First-principles data

[r2SCAN ΔSCF on r2SCAN+rVV10 geometries] α-quartz SiO2(0001) with a geminal silanol density of 9.7 nm⁻², N atom (in C11H25HfN3; bonded to 2 C and Hf) of reacted HfCp(NMe2)3 (turned into C11H25HfN3 (with H2 from the slab, on O)), surface coverage 0.70 nm⁻² (remark: not checked against measurements; other products may be lower): core-level N 1s binding-energy shift relative to N bonded to 2 C and Hf in gaseous HfCp(NMe2)3, a mean over 3 such atoms = 1.08 eV, initial-state effect on the N 1s CLBE shift, referenced to N bonded to 2 C and Hf in HfCp(NMe2)3 vapor, mean over 3 such atoms = 1.72 eV, ΔE_FS, final-state part of the N 1s CLS referenced to N bound to 2 C and Hf in gaseous CpHf(NMe2)3, mean of 3 such atoms = -0.64 eV
[DD-r2SCAN] bixbyite diindium trioxide, nitrogen–hydrogen defect pair (N_O–H_i), total magnetization (μB): 1 for q = +1, 0 for q = 0, metastable minimum for q = 0 (remark: one charge is never the lowest (negative U); such barriers missed their lab check, and real ones can be far lower): height of the crossing point above the initial-state minimum in the configuration coordinate diagram, electron capture at q = +1 = 0.01 eV, Marcus-theory energy barrier to electron capture, initial charge +1 = 0.01 eV
[rev-vdW-DF2] substitutional Sc on the S site in freestanding 2H-MoS2 monolayer (remark: not checked against measurements): neutral-defect formation energy vs. hcp Sc and α-S = 1.78 eV
[harmonic transition-state theory on RPBE//rev-vdW-DF2] reaction MoCp2Cl2* → MoCpCl2* + (Cp)* on Mo(110) precovered with 5.7 CH3 per nm², periodic surface cell of 1.75 square nanometres (remark: an adsorbed state may be short-lived; no saddle, and the path may rise further; may be too fast, as any rise to the separated fragments isn't counted; the reactant is unbound in this method, so this means little): log₁₀ of the forward rate constant k_f (s⁻¹) at 200 °C = 11.2, log₁₀ of the forward rate constant k_f (s⁻¹) at 300 °C = 11.6, log₁₀ of the forward rate constant k_f (s⁻¹) at 400 °C = 11.9
[r2SCAN meta-GGA] InGaZnO4 (amorphous), Ga atom (neighbours O at 1.86, 1.90 and 1.90 Å; H at 1.54 Å; nearest metal Ga at 3.16 Å; 1.54 Å from the defect) at an O vacancy with one H 2.3 Å away (charge -1; as H on metal; the missing O was bonded to 1 In and 2 Ga; the metals nearest to the vacant site are Ga at 1.5 Å, Zn at 1.6 Å, Zn at 2.3 Å, Ga at 2.5 Å and Ga at 3.0 Å) (remark: such values missed their lab check; a learned potential made the glass; metals trap two of the electrons, and in HSE06 such forms are almost never as stable as charge +1): C_Q (e²qQ/h) of ⁷¹Ga = -27.2 MHz, electric field gradient asymmetry parameter = 0.35
[HSE06 hybrid DFT] zinc-blende gallium monophosphide in #216, zinc–vacancy defect pair (Zn_Ga–V_P), charge +1, spin 1/2, about C3v symmetry, nucleus: Ga with 4 P at 2.36 to 2.39 Å, 3.68 Å from the atom with the most spin, mean of 6 alike (remark: this charge is never the stable one): integrated spin magnetization in the atom's Voronoi volume = 0.007 electrons, atomic s spin population ρ_s (PAW sphere) = 0.002 electrons, p-orbital spin population in the atom's PAW sphere = 0.003 electrons, N_d↑ − N_d↓ in the atom's PAW sphere = 0.001 electrons
[DD-PBE0 on HSE06 geometries] alpha-aluminum(III) oxide, carbon–silicon defect pair (C_O–Si_Al), charge 0, spin 1/2, about C1 symmetry, nucleus: C with 1 Si at 1.80 Å and 3 Al at 1.92 to 2.04 Å, part of the defect and with the most spin: ¹³C Fermi contact term a = 39.8 MHz, axial component b of the carbon-13 hyperfine tensor (A∥ = a + 2b) = 66.2 MHz, integrated spin magnetization in the atom's Voronoi volume = 0.743 electrons
[LAK on r2SCAN geometries] Ga-Zn-O in the amorphous phase (Ga:Zn at. ratio 5:1), O atom (bonded to 3 Ga; 3.17 Å from the defect) at an O vacancy holding one H (charge -1; as H on metal; the missing O was bonded to 3 Ga; nearest metals Ga at 1.8 Å, Ga at 1.8 Å, Ga at 1.9 Å, Zn at 3.6 Å and Ga at 3.6 Å) (remark: such values missed their lab check; a learned potential made the glass; metals trap two of the electrons): ¹⁷O QCC (C_Q) = 4.99 MHz
[ωB97M-V//ωB97X-D3(BJ)] the gas-phase protolysis WBr5 + PH3 → W(PH2)Br4 + HBr: κ_Eck at 100 °C for the highest-lying TS = 1.2, κ_Eck at 200 °C for the highest-lying TS = 1.1, κ_Eck at 300 °C for the highest-lying TS = 1.1, κ_Eck at 400 °C for the highest-lying TS = 1
[one-shot HSE06 on r2SCAN+rVV10 orbitals and geometries] slab model of the monoclinic Hf0.5Zr0.5O2 (111) surface (P21/c, free-standing, 6 cation layers), Hf and Zr in alternate planes, bare, doped with 1 Si for Hf per 49 Å² cell, dopants in the middle layers (remark: not checked against measurements): reaction energy for Si doping from alpha-cristobalite, expelling monoclinic-phase HfO2 = 2.265 eV per Si
[HSE06 at r2SCAN's lattice] alpha-quartz GeO2 in P3121, F on O's site next to interstitial H, charge 0, C1 symmetry, local vibrational mode: the 3rd highest of 3, a bend or wag of H across its bond to Ge, in a phonon gap (remark: its lab check passed, but had no case like this; may lie within the host's longitudinal optical band): harmonic wavenumber = 649 cm⁻¹
[DD-PBE0 on HSE06 geometries] alpha-gallium mononitride, arsenic–calcium defect pair (As_N–Ca_Ga), charge 0, spin 1/2, about C3v symmetry, nucleus: Ca with 4 N at 2.19 to 2.50 Å and 1 As at 2.63 Å, part of the defect, 2.63 Å from the atom with the most spin: eQV_zz/h for ⁴³Ca = -6.83 MHz, integrated spin magnetization in the atom's Voronoi volume = 0.090 electrons
[r2SCAN molecular dynamics] hydrogen-terminated Si0.5Ge0.5 (100) in the 2×1 reconstruction with singly capped dimer atoms, recoil ejection of SiH from the surface, kick 50° from the outward normal at a random open azimuth to the group SiH as a whole, which has 3 Si-Ge bonds to the surface and whose Si lies 1.47 Å below the highest atom, 1.22 nm² cell at 0 K, one trajectory after a recoil of 8.626 eV, the departing fragment being the kicked atoms with any ligands that hung on them, less any that have broken away: normal-component kinetic energy of the leaving fragment at 144.02 fs = 0.27 eV
[TASK on r2SCAN geometries] heavily doped GaSb (F-43m) with 3.12% substitution of Sb by S ([S] = 5.5×10²⁰ cm⁻³), periodic impurity array (q = 0), undoped r2SCAN+rVV10 latt. params., w/o SOC (remark: not checked against measurements): E_c(L) − E_CBM in the undoped host = 0.225 eV, energy separation of the Δ valley at 0.81 ΓX from the conduction band edge in the undoped material = 0.684 eV
[ωB97X-D3(BJ)] reactant complex of the gas-phase protolysis TaH3Cp2 + HI → TaH3CpI + CpH, singlet state: H-C internuclear distance for the bond formed in going from reactants to products = 2.75 Å, H-C MBO (bond formed on reaction) = 0.00
[HSE06-D3(BJ)//r2SCAN+rVV10] hydroxylated hexagonal La2O3(0001), with 10.0 OH per nm², etch step HF(g) → F (on 1 La) + H (on 1 OH), with the surface's La-O parted (HF splitting its H-F bond, starting over La and O), lateral cell size: 1.20 nm² (remark: not checked against measurements; the surface has many forms, and lower ones may exist; the surface is metastable, as it has a lower form): energy of adsorption before reaction (negative = favourable) = -0.72 eV, reaction energy from separated reactants to product = -1.11 eV
[binary-encounter-Bethe (BEB) theory on G0W0 levels//ωB97X-D3(BJ)] gaseous MoO2(NH2), name: amidodioxomolybdenum (remark: not checked against measurements): σ_max (total electron-impact ionization) = 10.6 Å², peak position of the electron-impact ionization cross section = 86 eV
[r2SCAN meta-GGA] diamond-cubic germanium in #227, bismuth–nitrogen defect pair (Bi_Ge–N_Ge), at the experimental lattice parameters, charge state 0 (remark: such values missed their lab check; one k-point can split like atoms by about 0.3 eV): initial-state Ge 2p core-level binding-energy shift relative to the perfect crystal, averaged over 3 atoms 2.5 Å from the defect center = 0.50 eV, initial-state Ge 2p core-level binding-energy shift relative to the perfect crystal, averaged over 3 atoms 3.6 Å from the defect center = -0.13 eV, initial-state Ge 2p core-level binding-energy shift relative to the perfect crystal, averaged over 6 atoms 3.9 Å from the defect center = 0.14 eV, initial-state Ge 2p core-level binding-energy shift relative to the perfect crystal, averaged over 3 atoms 4.6 Å from the defect center = -0.11 eV
[HSE06 on r2SCAN geometries] amorphous In-Ga-Zn oxide (In:Ga:Zn = 1:1:4), Zn atom (bonded to 4 O; 2.85 Å from the defect) at interstitial H (charge -1; as a hydroxyl; nearest metals Ga at 2.5 Å, Zn at 2.6 Å, Zn at 2.6 Å, Zn at 2.9 Å and Ga at 2.9 Å) (remark: such values missed their lab check; a learned potential made the glass; it may ionize in a larger cell; metals trap two of the electrons, and in HSE06 such forms are almost never as stable as charge +1): ⁶⁷Zn NQCC (C_Q) = -10.5 MHz
[r2SCAN meta-GGA] In-Ga-Zn oxide (amorphous, 5:1:6 metal atomic ratio), O atom (bonded to 2 In, 1 Ga and 1 Zn; 3.28 Å from the defect) at interstitial H (charge +1; as a hydroxyl; nearest metals In at 2.5 Å, In at 2.6 Å, In at 2.7 Å, Ga at 2.7 Å and Zn at 3.0 Å) (remark: such values missed their lab check; a learned potential made the glass): ¹⁷O QCC (C_Q) = -2.23 MHz, electric field gradient asymmetry parameter = 0.44
[rev-vdW-DF2//r2SCAN+rVV10] diamond(111), with one H on each top C atom, after adsorbing 2.3 O per nm², reaction H2O(g) → O(surface) + H2(g), in-plane supercell area: 0.88 nm2 (remark: r2SCAN+rVV10 missed its lab check on metals): mean ΔE_rxn from zero up to this coverage = 0.74 eV
[r2SCAN on HSE06 geometries] 4H-carborundum in #186, pair made of silicon-site vanadium and interstitial hydrogen, 4H polytype, charge -1, spin 1/2, on the hexagonal site of Si, about Cs symmetry, nucleus: Si with 4 C at 1.85 to 1.89 Å, 3.09 Å from the atom with the most spin, mean of 2 alike (remark: the isotropic part lacks core polarization): A_iso(²⁹Si) = -19.3 MHz, silicon-29 dipolar hyperfine coupling constant (A∥ − A_iso)/2 = -1.16 MHz
[r2SCAN ΔSCF on HSE06 geometries] HfO2/SiO2/(001) Si heterostructure, O atom (bonded to 4 Hf at 2.10 to 2.50 Å; 5.2 Å from the defect's centre; 3.1 Å into the amorphous HfO2 from the SiO2/HfO2 interface nearest the channel's upper face) at an O vacancy (charge 0; 4.5 Å into the amorphous HfO2 from the SiO2/HfO2 interface nearest the channel's upper face) in a stack (remark: atoms' shifts narrowly missed their lab check; one small model of the interface; a final state kept from drawing electrons into an empty level; includes this model's interface dipole): O 1s core-level shift relative to the mean binding energy inside the defect-free amorphous SiO2 on the channel's upper face = -1.72 eV
[rev-vdW-DF2] decomposition of chemisorbed or physisorbed CHNH2 to surface-bound CNH2 and H on Co/Si-terminated CoSi2(110): carbon-hydrogen distance in the activated complex (bond being broken) = 1.57 Å, ν_imag of the transition state (magnitude, slab frozen) = 673 cm⁻¹, net atomic Bader charges summed over the adsorbate in the transition state = -0.57 e, ZPE correction to the forward barrier = -0.17 eV
[PBEsol on r2SCAN geometries] trigonal tungsten hemicarbide (W2C) in #162, tungsten-site bismuth (Bi_W), Δμ_i ≤ 0 and vacancy E_f ≥ 0 as the only bounds on the rich limits, no limits from other compounds (remark: not checked against measurements): Bi impurity formation energy in the W-rich limit, referenced to bulk Bi = 5.53 eV, Bi impurity formation energy in the C-rich limit, referenced to bulk Bi = 5.42 eV
[G0W0@ωB97X-D3(BJ)//ωB97X-D3(BJ)] gaseous Rh(acac)(C2H4)2, name: (acetylacetonato)bis(ethylene)rhodium (remark: not checked against measurements): E_B of occupied level 25 (numbered from the HOMO, degenerate levels grouped) = 19.0 eV, E_B of occupied level 26 (numbered from the HOMO, degenerate levels grouped) = 19.2 eV, E_B of occupied level 27 (numbered from the HOMO, degenerate levels grouped) = 19.4 eV, E_B of occupied level 28 (numbered from the HOMO, degenerate levels grouped) = 22.5 eV, E_B of occupied level 29 (numbered from the HOMO, degenerate levels grouped) = 23.9 eV, E_B of occupied level 30 (numbered from the HOMO, degenerate levels grouped) = 24.5 eV
[r2SCAN+rVV10] polar orthorhombic HfO2 (space group 29) with cation-site Sc at 6.25% and compensating O vacancies on 1.56% of the O sublattice, in-plane lattice fixed to the polar phase's (111) plane at -3% biaxial strain, most stable orientation of this phase, one Hf30Sc2O63 special quasirandom structure (remark: not checked against measurements): minimum pseudocubic lattice parameter = 4.973 Å, middle pseudocubic lattice parameter = 5.007 Å, longest pseudocubic lattice parameter = 5.154 Å
[harmonic transition-state theory on rev-vdW-DF2] reaction Al(CH3CH(CH2)CH3)3* → Al(CH3CH(CH2)CH3)2* + CH3CH(CH2)CH3* on Al-terminated θ-CuAl2(001) precovered with 5.5 I per nm², periodic surface cell of 1.83 square nanometres (remark: this method missed its lab check on clean surfaces' barriers; it may split as it lands; the surface itself rearranges; the layer rearranges into a higher form than its reference, and a lower one may exist; the search may have missed a lower arrangement of the layer; only an estimate, as no saddle converged; may be too fast, as any rise to the separated fragments isn't counted): log₁₀ of the forward rate constant k_f (s⁻¹) at 200 °C = 2.3, log₁₀ of the forward rate constant k_f (s⁻¹) at 300 °C = 3.9, log₁₀ of the forward rate constant k_f (s⁻¹) at 400 °C = 5.0
[binary-encounter-Bethe (BEB) theory on G0W0 levels//ωB97X-D3(BJ)] gaseous n-C4H10, name: butane (remark: not checked against measurements): total ionization cross section at an incident electron energy of 12 eV = 0.0218 Å², total ionization cross section at an incident electron energy of 15 eV = 1.13 Å², total ionization cross section at an incident electron energy of 20 eV = 3.95 Å², total ionization cross section at an incident electron energy of 30 eV = 8.12 Å², total ionization cross section at an incident electron energy of 50 eV = 11.5 Å², total ionization cross section at an incident electron energy of 70 eV = 12.1 Å²
[harmonic transition-state theory on rev-vdW-DF2] reaction HCl* → Cl* + H* on Si-terminated IrSi(011) (axes b < a < c) precovered with 8.9 Cl per nm², periodic surface cell of 1.57 square nanometres (remark: this method missed its lab check on clean surfaces' barriers): log₁₀ of the forward rate constant k_f (s⁻¹) at 200 °C = 10.0, log₁₀ of the forward rate constant k_f (s⁻¹) at 300 °C = 10.1, log₁₀ of the forward rate constant k_f (s⁻¹) at 400 °C = 10.2, log₁₀(k_−1/s⁻¹), reverse step, per site with θ = 1 for each reacting adsorbate, T = 300 °C = 5.7
[r2SCAN+rVV10] antipolar orthorhombic (Pbca) Hf0.5Zr0.5O2 with uncompensated vacancies on 3.12% of the O sites, clamped to the polar phase's (111) plane at 0% biaxial strain, in its own lowest orientation, one quasi-random Hf16Zr16O62 cell (remark: not checked against measurements): minimum pseudocubic lattice parameter = 5.027 Å, middle pseudocubic lattice parameter = 5.045 Å, longest pseudocubic lattice parameter = 5.241 Å
[r2SCAN on r2SCAN+rVV10 geometries] ZnO(0001) (wurtzite, hydroxylated, 5.6 bridging OH/nm²), surface O atom (bonded to H and Zn, and to Si of the adsorbate; donating an H bond to O; 0.6 Å above the adsorbate-free surface's top heavy atom) beside intact adsorbed SiF4, surface coverage 0.92 nm⁻² (remark: the slab has an unscreened polarization field; a bond of the surface opens): net Bader charge of the oxygen atom in the ground state = -1.46 e, Bader charge on core-ionised O, counting the hole's positive charge = -0.94 e